* non-crystalline Ga-Zn oxide of metal composition Ga:Zn = 1:5, Zn atom (bonded to 4 O; 3.93 Å from the defect) at interstitial H (charge +1; as a hydroxyl; nearest metals Zn at 2.4 Å, Zn at 2.5 Å, Zn at 2.6 Å, Zn at 2.8 Å and Zn at 2.8 Å): r2SCAN meta-GGA (remark: not checked against measurements; a learned potential made the glass; without the cell's charged background, about 0.2 eV higher per unit of positive charge; with the core hole its sign may differ) initial-state contribution to the Zn 1s binding energy shift from the average over Zn atoms in the defect-free film -0.20 eV, Zn 1s binding energy shift without final-state effects, relative to the same atom in the absence of the defect 0.10 eV